DFT results

An O atom (of a hydroxyl; neighbours In at 2.20 Å (which has 5 O), In at 2.21 Å (5 O), In at 2.62 Å (6 O); H at 0.995 Å; 1.0 Å from the defect) at interstitial H (charge +1; as a hydroxyl; nearest metals In at 2.6 Å, In at 2.7 Å, In at 2.8 Å, In at 2.9 Å and In at 3.1 Å) in amorphous In2O3 was studied in HSE06 ΔSCF on r2SCAN geometries (remark: a learned potential made the glass; without the cell's charged background, about 0.2 eV higher per unit of positive charge), where its oxygen 1s core-level binding energy minus its mean value in the film without defects equals 1.51 eV. An O atom (bonded to 3 Al at 1.77 to 1.80 Å; 2.7 Å from the defect's centre; 1.5 Å into the amorphous Al2O3 from the interface) at an O vacancy with added N (charge +1; 0.1 Å into the amorphous InGaZnO4 from the interface) in a stack of amorphous Al2O3 on amorphous InGaZnO4 was studied in HSE06 ΔSCF (remark: atoms' shifts narrowly missed their lab check; one small model of the interface; includes a wider rearrangement of the stack; the band offset between the layers probably has the wrong sign), where its O 1s binding energy shift relative to the average inside the defect-free amorphous InGaZnO4 equals 1.81 eV. An O atom (neighbours Ga at 1.83 Å (which has 5 O), Zn at 1.90 Å (4 O), Zn at 1.94 Å (4 O); 3.6 Å from the defect) at an O vacancy holding one H (charge +1; as H on metal; the missing O was bonded to 2 In and 2 Ga; nearest metals Ga at 1.9 Å, In at 2.2 Å, Ga at 2.6 Å, In at 2.8 Å and In at 3.5 Å) in amorphous InGaZnO4 (cooled at 270 K/ps) was studied in LAK ΔSCF on r2SCAN geometries (remark: not checked against measurements; a learned potential made the glass; without the cell's charged background, about 0.2 eV higher per unit of positive charge), where its oxygen 1s core-level binding energy minus its mean value in the film without defects equals -0.74 eV. Within HSE06 ΔSCF, an O atom (bonded to 3 Hf at 2.03 to 2.19 Å; 4.9 Å from the defect's centre; 4.1 Å into the amorphous HfO2 from the interface) at an O vacancy (charge 0; 0.3 Å into the amorphous Al2O3 from the interface) in a stack of amorphous Al2O3 with an amorphous HfO2 overlayer (remark: atoms' shifts narrowly missed their lab check; one small model of the interface) is found to have an O 1s binding energy shift relative to the average inside the defect-free amorphous HfO2 of -0.44 eV. Within r2SCAN ΔSCF, an O atom (bonded to 1 Al at 1.87 Å and 3 Mo at 2.06 to 2.29 Å; 2.9 Å from the defect's centre; 1.4 Å outside the electrode's outer plane) at interstitial H (1.1 Å outside the electrode's outer plane) in a stack of amorphous Al2O3 film with Mo(110) top and bottom electrodes and 6.2 × 10¹⁴ cm⁻² of extra oxygen (remark: atoms' shifts narrowly missed their lab check; one small model of the interface; the stack has a lower, rebuilt form; the shift's zero is unsure by a few tenths of an eV) is found to have an O 1s binding energy shift with respect to the average in defect-free amorphous Al2O3 at 3–5.5 Å from the metal of -1.17 eV. Au on Al's site in alpha-Al2O3 (space group R-3c) (charge -2, atom: O with 3 Al at 1.78 to 1.86 Å, 1 Au at 2.09 Å and 1 O at 2.30 Å, 2.1 Å from the defect) was studied in HSE06 ΔSCF on r2SCAN geometries (remark: such values missed their lab check), where its O 1s binding energy shift with respect to the pristine bulk equals -1.42 eV. Within LAK ΔSCF on r2SCAN geometries, an O atom (neighbours In at 2.05 Å (which has 5 O), In at 2.09 Å (5 O), In at 2.17 Å (6 O); 2.53 Å from the defect) at an O vacancy holding one H (charge +1; as H on metal; the missing O was bonded to 4 In; nearest metals In at 2.1 Å, In at 2.2 Å, In at 2.2 Å, In at 2.4 Å and Zn at 3.5 Å) in amorphous InZnO_x (In/Zn = 1/1) (remark: not checked against measurements; a learned potential made the glass; without the cell's charged background, about 0.2 eV higher per unit of positive charge) is found to have an oxygen 1s core-level binding energy minus its mean value in the film without defects of -0.01 eV. Within PBEsol ΔSCF on r2SCAN+rVV10 geometries, an O atom (bonded to H and P; donating an H bond to O; O-P 1.56 Å) of intact adsorbed BuPO3H2 on hydroxylated monoclinic HfO2(-111) surface (2.3 terminal OH/nm², 2.3 bridging OH/nm²) (adsorbed at a surface density of 0.76 × 10¹⁴ per cm²) (remark: not checked against measurements; at best metastable, as a reacted form is lower) is found to have a core-level O 1s binding-energy shift (relative to O bonded to H and P in gaseous BuPO3H2) of -1.66 eV. An O atom (bonded to 2 Si at 1.63 to 1.64 Å with an angle of 131°; 3.5 Å from the defect's centre; 1.7 Å into the Si from the interface) at a Si dangling bond (backed by three Si, a model of the Pb1 centre) (charge -1; 0.7 Å into the Si from the interface) in a stack of SiO2 on Si(001) (model 3) was studied in PBEsol ΔSCF on HSE06 geometries (remark: atoms' shifts narrowly missed their lab check; one small model of the interface; includes this model's interface dipole), where its O 1s binding energy shift relative to the average inside the defect-free amorphous SiO2 equals -2.16 eV, its O 1s initial-state shift with respect to the average binding energy in the interior of the amorphous SiO2 without the defect equals -0.72 eV and its final-state relaxation component of the oxygen 1s photoemission shift from the average line inside the amorphous SiO2 before the defect is introduced equals -1.44 eV. Within PBEsol ΔSCF on HSE06 geometries, an O atom (bonded to 1 H at 0.99 Å, 1 Al at 1.83 Å and 1 Ga at 1.96 Å; bonded to the added H; at the interface) at an O vacancy with added 2 H (charge +4; 0.7 Å into the amorphous InGa3Zn2O8 from the interface) in a stack of amorphous InGa3Zn2O8 with an amorphous Al2O3 overlayer (remark: atoms' shifts narrowly missed their lab check; one small model of the interface; includes a wider rearrangement of the stack; the passivant doesn't stay bonded at the defect) is found to have a defect-induced shift in the O 1s binding energy of the same atom of 2.98 eV, an O 1s initial-state shift referenced to the same atom without the defect of 2.40 eV and a final-state contribution to the O 1s core-level shift relative to the same atom without the defect of 0.58 eV. An O atom (of a hydroxyl; neighbours Ga at 1.95 Å (which has 4 O), Zn at 2.02 Å (4 O), Zn at 2.25 Å (5 O); H at 0.979 Å; 0.98 Å from the defect) at interstitial H (charge -1; as a hydroxyl; nearest metals Ga at 2.3 Å, Zn at 2.5 Å, Zn at 2.5 Å, Zn at 2.5 Å and Ga at 2.6 Å) in amorphous In-Ga-Zn-O (In:Ga:Zn = 4:2:3) was studied in r2SCAN ΔSCF (remark: a learned potential made the glass; it may ionize in a larger cell; metals trap two of the electrons, and in HSE06 such forms are almost never as stable as charge +1; without the cell's charged background, about 0.2 eV higher per unit of positive charge), where its oxygen 1s core-level binding energy minus its mean value in the film without defects equals 1.89 eV. An O atom (neighbours Ga at 1.85 Å (which has 4 O), Zn at 1.93 Å (4 O), Zn at 1.99 Å (4 O), Zn at 2.13 Å (4 O)) in amorphous In-Ga-Zn oxide (In:Ga:Zn = 1:3:6) (defect-free, quenched sample 4) was studied in r2SCAN ΔSCF (remark: not checked against measurements; a learned potential made the glass), where its oxygen 1s core-level binding energy minus its mean value in the film without defects equals 0.26 eV. Within LAK ΔSCF on r2SCAN geometries, an O atom (neighbours Ga at 1.88 Å (which has 4 O), Ga at 1.89 Å (4 O), In at 2.08 Å (5 O); 2.37 Å from the defect) at interstitial H (charge -1; as H on metal; nearest metals Ga at 1.7 Å, Ga at 2.2 Å, In at 2.3 Å, In at 2.9 Å and Ga at 3.1 Å) in amorphous InGaO_x (In/Ga = 1/1) (remark: not checked against measurements; a learned potential made the glass; usually not the lowest form at this charge; includes a lasting rearrangement of the glass; without the cell's charged background, about 0.2 eV higher per unit of positive charge) is found to have an oxygen 1s core-level binding energy minus its mean value in the film without defects of -0.30 eV. An O atom (of a hydroxyl; neighbours In at 2.20 Å (which has 5 O), Zn at 2.27 Å (4 O), In at 2.49 Å (6 O); H at 0.977 Å; 0.98 Å from the defect) at interstitial H (charge +1; as a hydroxyl; nearest metals Zn at 2.6 Å, In at 2.6 Å, In at 2.6 Å, Zn at 3.0 Å and Ga at 3.0 Å) in amorphous In-Ga-Zn oxide (In:Ga:Zn = 2:1:1) was studied in LAK ΔSCF on r2SCAN geometries (remark: a learned potential made the glass; without the cell's charged background, about 0.2 eV higher per unit of positive charge), where its oxygen 1s core-level binding energy minus its mean value in the film without defects equals 1.68 eV. An O atom (of a hydroxyl; neighbours Zn at 1.97 Å (which has 3 O), In at 2.15 Å (6 O), In at 2.35 Å (5 O); H at 1.024 Å; 1.02 Å from the defect) at an O vacancy holding two H (charge +2; as one H on metal and a hydroxyl; the missing O was bonded to 1 In, 1 Ga and 2 Zn; nearest metals Zn at 1.7 Å, Ga at 2.0 Å, Zn at 2.1 Å, In at 3.0 Å and Ga at 3.4 Å) in amorphous In-Ga-Zn oxide (In:Ga:Zn = 3:1:2) was studied in LAK ΔSCF on r2SCAN geometries (remark: a learned potential made the glass; includes a lasting rearrangement of the glass; without the cell's charged background, about 0.2 eV higher per unit of positive charge), where its oxygen 1s core-level binding energy minus its mean value in the film without defects equals 1.31 eV. An O atom (neighbours Zn at 1.92 Å (which has 4 O), In at 2.07 Å (6 O), In at 2.11 Å (6 O)) in amorphous In-Ga-Zn-O (In:Ga:Zn = 10:1:1) (pristine, quenched model 3) was studied in HSE06 ΔSCF on r2SCAN geometries (remark: not checked against measurements; a learned potential made the glass), where its oxygen 1s core-level binding energy minus its mean value in the film without defects equals -0.57 eV. An O atom (in C6H21HfN3O4Ta; bonded to H and Ta; donating an H bond to O; one of 3 alike) of the adsorbed product of the step Ta-O-H* + Hf(NMe2)4 → Ta-O-Hf(NMe2)3* + HNMe2 (earlier: TaCl5 binds at O-H and loses Cl as HCl, then H2O replaces the grafted group's Cl with OH, releasing HCl (four times)) on α-cristobalite SiO2(101) with 4.9 single silanols per nm² (coverage 0.61 per nm²) was studied in PBEsol ΔSCF on r2SCAN+rVV10 geometries (remark: not checked against measurements; the product may have lower forms), where its oxygen 1s core-electron binding energy shift (ΔCEBE) from O bonded to 2 H in gaseous H2O equals -3.16 eV. A B substitutional on Ge in alpha-quartz germania (charge -1, atom: O with 1 B at 1.48 Å and 1 Ge at 1.72 Å, 1.5 Å from the defect) was studied in HSE06 ΔSCF on r2SCAN geometries (remark: such values missed their lab check), where its O 1s binding energy shift with respect to the pristine bulk equals -1.51 eV. An O atom (neighbours Ga at 1.88 Å (which has 4 O), Zn at 1.95 Å (4 O), Zn at 1.99 Å (4 O)) in amorphous GaZnO_x (Ga/Zn = 1/2) (pristine, quenched model 2) was studied in LAK ΔSCF on r2SCAN geometries (remark: not checked against measurements; a learned potential made the glass), where its oxygen 1s core-level binding energy minus its mean value in the film without defects equals -0.57 eV. An O atom (neighbours Ga at 1.84 Å (which has 4 O), In at 2.08 Å (5 O), In at 2.13 Å (5 O); 2.16 Å from the defect) at an O vacancy (charge +2; the missing O was bonded to 4 In; nearest metals In at 2.3 Å, In at 2.3 Å, In at 2.5 Å, In at 3.0 Å and In at 3.2 Å) in amorphous InGaO_x (In/Ga = 3/1) was studied in LAK ΔSCF on r2SCAN geometries (remark: not checked against measurements; a learned potential made the glass; includes a lasting rearrangement of the glass; without the cell's charged background, about 0.2 eV higher per unit of positive charge), where its oxygen 1s core-level binding energy minus its mean value in the film without defects equals 0.84 eV. Within r2SCAN ΔSCF on r2SCAN+rVV10 geometries, an O atom (bonded to C, and to 2 Mo of the surface) of intact adsorbed butanal on Mo(110)-(2×1) with 0.5 ML of O in threefold hollow sites (adsorbed at a surface density of 0.89 × 10¹⁴ per cm²) (remark: not checked against measurements) is found to have a core-level O 1s binding-energy shift (relative to O bonded to C in gaseous butanal, after adding the adsorbate-free surface's work function) of -1.99 eV, an initial-state part of the O 1s shift (relative to O bonded to C in gaseous butanal, after adding the adsorbate-free surface's work function) of 1.89 eV and a final-state (screening) part of the O 1s shift (relative to O bonded to C in gaseous butanal, after adding the adsorbate-free surface's work function) of -3.88 eV. The mean line of the regular O atoms inside the amorphous Al2O3 in a stack of a-Al2O3 on ZnO(11-20) was studied in r2SCAN ΔSCF on HSE06 geometries (remark: one small model of the interface; includes this model's interface dipole), where its O 1s BE shift (reference: mean peak position inside the ZnO) equals 0.56 eV. An O atom (neighbours Ga at 1.85 Å (which has 4 O), Ga at 1.92 Å (5 O), Ga at 1.98 Å (5 O)) in amorphous InGaO_x (In/Ga = 1/5) (pristine, quenched model 1) was studied in LAK ΔSCF on r2SCAN geometries (remark: not checked against measurements; a learned potential made the glass), where its oxygen 1s core-level binding energy minus its mean value in the film without defects equals -0.24 eV. The O atom (of those within 4 Å) whose 1s level changes most at an O vacancy (charge +2) in amorphous In-Ga oxide (In:Ga = 2:1) was studied in LAK ΔSCF on r2SCAN geometries (remark: not checked against measurements; a learned potential made the glass; without the cell's charged background, about 0.2 eV higher per unit of positive charge; some sites aren't minima in HSE06; some sites include a lasting rearrangement of the glass), where its avg. ΔBE(O 1s) (7 sites, vs. mean O BE of the defect-free film) equals 0.61 eV, its O 1s binding energy minus its mean over O atoms in the defect-free film, lowest of 7 sites equals 0.14 eV and its Eb(O 1s, highest of 7 sites) − Eb(O 1s, defect-free film mean) equals 1.30 eV.